trigonal La3Zn3Ge2SbO14 (space group P321), 121Sb Mössbauer spectroscopy by r2SCAN → Sb isomer shift relative to InSb 7.96 mm/s, signed quadrupole coupling constant (QCC) of Sb 0.67 mm/s, electric field gradient Vzz at Sb -1.53 ×10²¹ V/m², electric field gradient asymmetry η at the antimony nucleus 0.00
orthorhombic CeSbTe (space group Pnma), 121Sb Mössbauer spectroscopy by r2SCAN+rVV10 → Sb isomer shift relative to InSb -1.03 mm/s, signed quadrupole coupling constant (QCC) of Sb 18.80 mm/s, electric field gradient Vzz at Sb -42.9 ×10²¹ V/m², electric field gradient asymmetry η at the antimony nucleus 0.01
rhombohedral Rb4Bi3SbSe8 (space group R-3m), 121Sb Mössbauer spectroscopy by r2SCAN+rVV10 → Sb isomer shift relative to InSb -8.47 mm/s, signed quadrupole coupling constant (QCC) of Sb -0.24 mm/s, electric field gradient Vzz at Sb 0.54 ×10²¹ V/m², electric field gradient asymmetry η at the antimony nucleus 0.00
orthorhombic Sc2SbS (space group Pnma), 121Sb Mössbauer spectroscopy by r2SCAN → Sb isomer shift relative to InSb 1.64 mm/s, signed quadrupole coupling constant (QCC) of Sb -0.59 mm/s, electric field gradient Vzz at Sb 1.36 ×10²¹ V/m², electric field gradient asymmetry η at the antimony nucleus 0.73
IrSbTe (space group Pca21), 121Sb Mössbauer spectrum by r2SCAN → Sb isomer shift relative to InSb 0.32 mm/s, signed quadrupole coupling constant (QCC) of Sb -13.75 mm/s, electric field gradient Vzz at Sb 31.4 ×10²¹ V/m², electric field gradient asymmetry η at the antimony nucleus 0.01
rhombohedral GeSb2Se4 (space group R-3m), 121Sb Mössbauer spectroscopy by r2SCAN+rVV10 → Sb isomer shift relative to InSb -7.14 mm/s, signed quadrupole coupling constant (QCC) of Sb 0.62 mm/s, electric field gradient Vzz at Sb -1.41 ×10²¹ V/m², electric field gradient asymmetry η at the antimony nucleus 0.00
trigonal AlMoSbO6 (space group P-31c), 121Sb Mössbauer spectroscopy by r2SCAN → Sb isomer shift relative to InSb 7.38 mm/s, signed quadrupole coupling constant (QCC) of Sb -1.73 mm/s, electric field gradient Vzz at Sb 3.95 ×10²¹ V/m²
orthorhombic Cs3ScSb2 (space group Ibam), 121Sb Mössbauer spectroscopy by r2SCAN+rVV10 → Sb isomer shift relative to InSb 1.07 mm/s, signed quadrupole coupling constant (QCC) of Sb -2.59 mm/s, electric field gradient Vzz at Sb 5.91 ×10²¹ V/m², electric field gradient asymmetry η at the antimony nucleus 0.40
tetragonal La2Ni2Sb (space group P4/mbm), 121Sb Mössbauer spectroscopy by r2SCAN → Sb isomer shift relative to InSb 1.22 mm/s, signed quadrupole coupling constant (QCC) of Sb 8.58 mm/s, electric field gradient Vzz at Sb -19.6 ×10²¹ V/m², electric field gradient asymmetry η at the antimony nucleus 0.00
tetragonal MnNi9Sb2 (space group P4/mmm), 121Sb Mössbauer spectroscopy by r2SCAN → Sb isomer shift relative to InSb 2.95 mm/s, signed quadrupole coupling constant (QCC) of Sb -1.10 mm/s, electric field gradient Vzz at Sb 2.50 ×10²¹ V/m², electric field gradient asymmetry η at the antimony nucleus 0.00
monoclinic Au2InSb (space group Pm), 121Sb Mössbauer spectroscopy by r2SCAN → Sb isomer shift relative to InSb -2.51 mm/s, signed quadrupole coupling constant (QCC) of Sb 0.53 mm/s, electric field gradient Vzz at Sb -1.22 ×10²¹ V/m², electric field gradient asymmetry η at the antimony nucleus 0.78
monoclinic KSbPo2 (space group C2/c), 121Sb Mössbauer spectroscopy by r2SCAN+rVV10 → Sb isomer shift relative to InSb -4.42 mm/s, signed quadrupole coupling constant (QCC) of Sb 5.43 mm/s, electric field gradient Vzz at Sb -12.4 ×10²¹ V/m², electric field gradient asymmetry η at the antimony nucleus 0.93